At the r2SCAN level, a (100)-oriented GaIn2PSb2 surface in I-4m2, #119 (4.4 Å film) shows a surface energy of 0.43 J m⁻². At the HSE06 level, Sn substituting for Mg in Mg3La4 in Cmmm (1 in 12) shows a DOS within ~0.4 eV of EF of 1.092 states/eV per atom. At the AM05 level, AlAgSc in P-62c, #190 shows a DOS within ~0.4 eV of EF of 0.525 states/eV per atom. At the HSE06 level, AgY4La in P4/mmm, #123 (remark: doubtful: it includes the strain energy of another functional's geometry) shows an enthalpy of formation of -0.07 eV atom⁻¹. According to r2SCAN, Cd2ZnTe3 in Cmc21, #36 has an average volume per atom of 32.9 Å^3/atom. According to PET-OMat-S (machine-learned potential), Hf2TiN2 in C2/m has a Hill-averaged shear modulus GH of 110.2 GPa, an aggregate Young's modulus Y (VRH) of 279.2 GPa, a νH of 0.266, a longitudinal sound velocity vl (polycrystalline) of 5.627 km s⁻¹, a transverse acoustic velocity vT in polycrystalline form of 3.175 km s⁻¹ and a Debye temperature from elastic wave velocities of 445.5 K. At the LDA level, a (010)-oriented ordered Cd0.2Zn0.8Se0.8Te0.2 surface in Imm2, #44 (8.2 Å film) shows a conduction band minimum below the vacuum level of 4.11 eV. At the r2SCAN level, a (11-20)-oriented PtRu surface in P-6m2, #187 (6.9 Å film) shows an average distance from each atom to its closest neighbor of 2.583 Å, a film thickness t from the outermost nuclear positions of 5.375 Å and a shortest interatomic contact of 2.512 Å. According to PBEsol, the point defect Rh_Co (site 5 of 6) in Cu5Co6Ru3 in P3m1, #156 (16.7% Rh) (remark: doubtful) has a cell length a of 2.580 Å, a cell length c of 28.65 Å, an average of the 12 shortest interatomic distances from the doping site of 2.561 Å and a relative change in volume per atom of 2.408 %. According to PBEsol, the point defect Gd_La in Al3IrLa in I4mm, #107 (1 in 5) has a DOS within ~0.4 eV of EF of 0.623 states/eV per atom, a spin polarisation in the vicinity of the Fermi level of -3.71 %, a cell spin magnetic moment of 7.102 μ_B and a maximum site-projected spin moment of 6.976 μ_B. According to HSE06, the point defect v_Ge (q = 0) in CuGe in P63/mmc, #194 (32-atom cell, Ge-rich) (remark: doubtful: it includes the strain energy of another functional's geometry) has an energy of formation of 0.78 eV. At the PBEsol level, the point defect Ge_Sn (6-fold site) in Sn2SrTe3 in Pmc21, #26 (1 in 8) shows a substitutional energy of 0.44 eV. According to HSE06, a (100)-oriented Sn4Rh surface in P4/nbm, #125 (12.6 Å film) has a DOS within ~0.2 eV of EF of 0.397 states/eV per atom. According to rVV10, the point defect Ge_Bi in BiTeSe4 in P-1, #2 (1 in 6) has a DOS within ~0.4 eV of EF of 0.522 states/eV per atom. According to SOGGA, a neutral Mg-on-Zn antisite in Mg4Cu5Zn in P4/mmm (40-atom cell, from the pure elements) (remark: doubtful: it includes the strain energy of another functional's geometry) has an energy of formation of 0.11 eV. At the PBEsol level, a neutral O vacancy (site 2 of 2) in NiCr2TiO6 in R3 (40-atom cell, from the pure elements) (remark: doubtful: the run may have ended in a false, metastable or unconverged electronic or spin state) shows an energy of formation of 4.76 eV. At the HSE06 level, the point defect Pd_Mg (q = 0) in Ga2PdY3Mg3 in P31m, #157 (27-atom cell, from the pure elements) (remark: doubtful: it includes the strain energy of another functional's geometry) shows an energy of formation of -0.44 eV. According to LDA, Ir substituting for In in chalcopyrite CuInSe2 in I-42d (1 in 8) (remark: doubtful: it includes the strain energy of another functional's geometry) has a substitutional energy of 3.26 eV. According to HSE06, the point defect v_Cu (q = 0) in Cu2Pt3Ba in P6/mmm, #191 (36-atom cell, from the pure elements) (remark: doubtful: it includes the strain energy of another functional's geometry) has an energy of formation of 1.01 eV. According to HSE06, Au2Ba in I41/amd, #141 has a calculated energy gap of 0.00 eV. According to PBEsol, a (100)-oriented AlCd2AgS4 surface in I-42m, #121 (14.3 Å film) has a calculated lowest direct bandgap of 1.383 eV. At the LDA level, Hf3ZrS8 in R-3m (remark: doubtful: it includes the strain energy of another functional's geometry) shows an excess enthalpy over a mechanical mixture of R-3m HfS2 and R-3m ZrS2 of 0.530 meV/atom. At the r2SCAN level, ordered MgGa0.5In1.5O4 in R3m, #160 shows an onset energy of strong light absorption (abs. coeff. 10/μm) of 3.896 eV, a 589 nm reflectivity of 11.04 %, a refractive index at a wavelength of 589 nm of 1.995, an optical extinction coefficient at a wavelength of 589 nm of 0.001, a refractive index at a wavelength of 193 nm of 2.106 and an optical extinction coefficient at a wavelength of 193 nm of 0.538. According to LDA, a nanosheet of Bi2SSeI2 in Pm, #6 (2 layers) has an effective mass of electrons of 0.23 m_e.